{"compound": "zinc blende ZnSe", "space_group": "#216", "system": "P at the Se position (PSe), defect charge -1, conc. 1E20 cm-3, temp. 300 K, relaxation-time approx., w/o free-carrier scattering", "method": "PBEsol (partly with r2SCAN force constants) + T-matrix and Boltzmann transport", "remark": "the same calculation in r2SCAN missed its lab check on dopants that give free carriers; the defect's scattering is probably a little low", "phonon frequency at 50% cumulative lattice thermal conductivity [THz]": 1.2, "MFP below which phonons contribute 50% of the lattice thermal conductivity [nm]": 190}
{"compound": "m-HfO₂", "system": "As at the O position (AsO), O site with CN = 3, charge q = +1, As off-site after optimization, akin to a close interstitial–vacancy pair, carrier scattering excluded, defect conc. 1E20/cm³, temperature 300 K, RTA solution", "method": "r2SCAN + T-matrix and Boltzmann transport", "remark": "this method missed its lab check on dopants that give free carriers; the defect's scattering is probably a little low; the host's anharmonic force constants fit less well than usual", "phonon frequency at 50% cumulative lattice thermal conductivity [THz]": 2.2, "MFP below which phonons contribute 50% of the lattice thermal conductivity [nm]": 27}
{"compound": "zinc blende GeSi", "space_group": "#216", "system": "Au at the Ge position (AuGe), ordered model, q = +1, n_def = 1×10²⁰ cm⁻³, T = 300 K, BTE-RTA without phonon-carrier scattering", "method": "r2SCAN + T-matrix and Boltzmann transport", "remark": "this method missed its lab check on dopants that give free carriers; rough, as its electronic state depends on the k-points; the real, disordered material conducts heat much less well", "phonon frequency at 50% cumulative lattice thermal conductivity [THz]": 3.1, "MFP below which phonons contribute 50% of the lattice thermal conductivity [nm]": 35}
{"compound": "α-Al₂O₃", "space_group": "#167", "system": "Zr at the Al position (ZrAl), 1 × 10²⁰ cm⁻³ neutral defects, each with 1 unpaired spin, at 300 K within the RTA", "method": "r2SCAN + T-matrix and Boltzmann transport", "remark": "this method missed its lab check; leaves out scattering by the defect's spin or reorientation", "phonon frequency at 50% cumulative lattice thermal conductivity [THz]": 4.3, "MFP below which phonons contribute 50% of the lattice thermal conductivity [nm]": 38}
{"compound": "zinc blende BP", "space_group": "#216", "system": "interstitial Al (Alᵢ), charge state +2, 1 unpaired electron, free-carrier scattering neglected, defect concentration 1 × 10²⁰ cm⁻³, T = 300 K, RTA", "method": "PBEsol (partly with r2SCAN force constants) + T-matrix and Boltzmann transport", "remark": "the same calculation in r2SCAN missed its lab check on dopants that give free carriers; leaves out scattering by the defect's spin or reorientation; from a small supercell, whose images affect the defect strongly; sensitive to a small gap between the defect's levels", "phonon frequency at 50% cumulative lattice thermal conductivity [THz]": 3.4, "MFP below which phonons contribute 50% of the lattice thermal conductivity [nm]": 1000}
{"compound": "wurtzite InN", "space_group": "P63mc", "system": "interstitial Fe, charge +2, 4 unpaired electrons, no free-carrier scattering, 1e20 defects/cm³, 300 K, relaxation-time approximation", "method": "PBEsol (partly with r2SCAN force constants) + T-matrix and Boltzmann transport", "remark": "the same calculation in r2SCAN missed its lab check on dopants that give free carriers; the defect's scattering is probably a little low; leaves out scattering by the defect's spin or reorientation; the host's gap nearly or wholly closes in this functional", "phonon frequency at 50% cumulative lattice thermal conductivity [THz]": 1.4, "MFP below which phonons contribute 50% of the lattice thermal conductivity [nm]": 530}